MoIrCo2 (No. 38) by PBEsol+DMFT => largest lasting moment of a d shell in the paramagnet 0.392 μB, largest instantaneous moment of a d shell 1.772 μB, mass enhancement of the quasiparticles 1.540
PdAu2Se (No. 63) by PET-OMAD-S (machine-learned potential) => elastic Debye temperature 123.6 K
MnOF2 (P4/mmm) by SCAN+rVV10 => density of states within about 0.4 eV of the Fermi level 0.346 states/eV per atom, spin polarisation near the Fermi level 100 %, largest spin moment on one atom 3.074 μB
Li2Se2AsPS2 (No. 6), 3 + 3 superlattice by DFT-PBEsol => volume 19.1 Å³/atom
NbMoS4 (No. 166), 1 + 1 superlattice by r2SCAN+D3(BJ) => density of states within about 0.4 eV of the Fermi level 0.460 states/eV per atom
YLuBiO2 (No. 65), 1 + 1 superlattice by DFT-PBEsol => refractive index at 193 nm 1.460, extinction coefficient at 193 nm 1.510
NbCd3 (Pm-3m) by vdW-DF-cx => theoretical band gap 0.00 eV
LaAu4Ag (No. 216) by DFT-HSE06 => formation energy -0.49 eV/atom
Ba2Mg2BiSbH2 (No. 11), 2 + 2 superlattice by SOGGA (remark: doubtful) => electron effective mass 0.31 m_e
U2CuAuSn2 (No. 187), 1 + 1 superlattice by rVV10 => magnetic moment 0.89 μB/atom
KNaTe (No. 129) by DFT-r2SCAN => median energy of the optical transitions 5.324 eV
Co2PtPdCuSi (Pmm2), 1 + 1 superlattice by MACE-MPA-0 (machine-learned potential) => volume 14.6 Å³/atom
Ba8PbGeP2 (No. 123), 2 + 2 superlattice by r2SCAN+SOC => density of states within about 0.4 eV of the Fermi level 0.536 states/eV per atom
CuNiZn2Ge (No. 10), 1 + 1 superlattice by DFT-PBEsol => volume 13.7 Å³/atom
GdNiGe (No. 194) by DFT-PBEsol => formation energy -0.78 eV/atom
antiperovskite Ba3SnO (No. 221) by PBEsol+D3 => theoretical band gap 0.00 eV
Ba2Ir3Pt (R-3m) by DFT-r2SCAN => volume 20.5 Å³/atom
YTaN2 (No. 194) by AM05 (remark: doubtful: it includes the strain energy of another functional's geometry) => formation energy -1.75 eV/atom
Ba2Cu3 (No. 166) by DFT-r2SCAN => density of states within about 0.4 eV of the Fermi level 0.518 states/eV per atom
LaYIr2As2 (No. 25), 2 + 2 superlattice by DFT-PBEsol => formation energy -0.99 eV/atom
ordered BiSeI0.5Cl0.5 (No. 156), 1 + 1 superlattice by r2SCAN+D3(BJ) => bulk modulus 23 GPa
VCrSnC (No. 164) by DFT-PBEsol => density of states within about 0.4 eV of the Fermi level 0.849 states/eV per atom, spin polarisation near the Fermi level 16.16 %, largest spin moment on one atom 1.006 μB
cubic Laves phase ZrV2 by DFT-r2SCAN => theoretical band gap 0.00 eV [experimental value: band gap = 0 eV (a metal, no gap)]
RuIrNi4Al2C (P4mm), 1 + 1 superlattice by DFT-HSE06 => density of states within about 0.4 eV of the Fermi level 0.325 states/eV per atom